Compound; Symmetry; Case; lab value; Method; Remark; Result
Sr5Ga2Sn; #69; Vac_Sr^{0} defect (8-fold site), supercell of 32 atoms; -; r2SCAN+SOC; -; mean density of states in a window of roughly ±0.4 eV centred on E_F 0.671 states/eV per atom
Au3Ag2In4; #156; (11-20) surface, film thickness 9.0 Å; -; vdW-DF3-opt1; doubtful; mean density of states in a window of roughly ±0.2 eV centred on E_F 0.426 states/eV per atom
CaY2Cu; #123; Zn_Cu defect, sublattice concentration 1/8; -; r²SCAN; -; mean density of states in a window of roughly ±0.4 eV centred on E_F 1.034 states/eV per atom
In3AlAs2Sb2; P3m1; -; -; PET-MAD-S 1.6 (machine-learned potential); -; atomic volume 30.1 Å^3/atom
chalcopyrite MgSiP2; #122; Hf_Mg defect, sublattice concentration 1/10; -; DFT-LDA; -; "net spin magnetic moment per cell 0.000 μ_B; maximum site-projected spin moment 0.000 μ_B"
CrTi2ZrN4; #160; (11-20) surface, film thickness 7.6 Å; -; HSE; -; "mean density of states in a window of roughly ±0.2 eV centred on E_F 0.245 states/eV per atom; near-E_F spin polarization 4.05 %"
La2CuSn6; #38; (010) surface, film thickness 4.5 Å; -; HISS; doubtful: it includes the strain energy of another functional's geometry; surface formation energy 0.80 J m⁻²
RuPtAl4; #166; -; -; AM05; -; mean density of states in a window of roughly ±0.2 eV centred on E_F 0.470 states/eV per atom
NaFeSe2O8; #12; F_O defect (site 3 of 3), sublattice concentration 1/24; -; DSH; -; "calculated HOMO-LUMO energy gap ΔE_HL 2.769 eV; net spin magnetic moment per cell 14 μ_B; maximum site-projected spin moment 4.415 μ_B"
La2GaTe; R-3m; (11-20) surface, 4.3 Å film; -; HSE; -; E_vac − E_F 2.96 eV
HfNbSn; #139; (001) surface, film thickness 15.2 Å; -; HSE; -; E_vac − E_F 3.72 eV
Ag2HgGeTe4; #82; Vac_Hg^{0} defect, 32-atom supercell, referenced to the pure elements; -; r²SCAN; -; energy of formation 1.28 eV
Ba3IrC3N3; #176; (0001) surface, film thickness 5.7 Å; -; HSE; -; electron affinity (EA) 1.35 eV
La2Pd3RuGe4; #115; Ru_Pd^{0} defect (5-fold site), supercell of 30 atoms; -; r²SCAN; -; mean density of states in a window of roughly ±0.4 eV centred on E_F 0.495 states/eV per atom
rock-salt SnTe; -; -; bulk modulus = 45.7 GPa (cubic, single crystal, 80 K, from single-crystal elastic constants); rev-vdW-DF2; -; bulk modulus B_0 41 GPa
CsPbInBr4Cl2; C2; -; -; SevenNet-l3i5 (machine-learned potential); -; E_form -1.27 eV per atom
SiSn; #5; (100) surface, 13.2 Å thick hydrogen-passivated film; -; optB88-vdW; -; ionization potential 4.78 eV
NbMoS4; #8; freestanding sheet, 2-layer stack; -; rev-vdW-DF2; -; mean density of states in a window of roughly ±0.2 eV centred on E_F 0.560 states/eV per atom
Cd2ZnSeTe2; #119; -; -; optB88-vdW; -; softest optical mode frequency at q = 0 (negative if unstable) 32.66 cm^-1
ZnCd3Hg6S4Te6; #6; -; -; Stillinger-Weber (force field); -; "polycrystalline transverse sound velocity 1.647 km s⁻¹; elastic Debye temperature θ_D 178.2 K"
Ga2AlP3; #9; (010) surface, film thickness 5.8 Å; -; HSE; -; electron affinity (EA) 4.80 eV
Ta4V3Rh; P4/mmm; Fe substituting for V (site 3 of 3), 1 in 12; -; mBEEF; doubtful: it includes the strain energy of another functional's geometry; ΔE_sub -0.14 eV
NaMg2InSe4; #40; -; -; BLYP; -; calculated energy gap 1.03 eV
Au8Ag3Al2; #65; -; -; DFT-LDA; doubtful: it includes the strain energy of another functional's geometry; E_form -0.06 eV per atom
Ti2CoGa3; #194; (10-10) surface, film thickness 8.7 Å; -; HSE; -; "mean density of states in a window of roughly ±0.2 eV centred on E_F 0.264 states/eV per atom; near-E_F spin polarization 19.88 %; maximum site-projected spin moment 1.631 μ_B"
Cd4ZnSe3S2; C2; -; -; Stillinger-Weber (force field); -; atomic volume 25.5 Å^3/atom
Pd2PtGe2; #36; -; -; r²SCAN; -; atomic volume 15.9 Å^3/atom
Mo2VSe6; #8; neutral vanadium self-interstitial, 27-atom supercell, referenced to the pure elements; -; BEEF-vdW; doubtful: it includes the strain energy of another functional's geometry; energy of formation -0.09 eV
MnHfF6; #148; (10-10) surface, film thickness 6.7 Å; -; r²SCAN; -; maximum site-projected spin moment 4.445 μ_B
Y8Ge5Te; #82; Bi_Ge defect (site 1 of 2), sublattice concentration 1/10; -; HSE; -; ΔE_sub 0.33 eV
La6ZrO12; R-3; neutral Zr-on-La antisite, 38-atom cell, from the pure elements; -; GGA-PBEsol; -; energy of formation -2.16 eV
Rb2PtTe2; Immm; (100) surface, 10.0 Å film; -; BEEF-vdW; doubtful: it includes the strain energy of another functional's geometry; surface formation energy 0.61 J m⁻²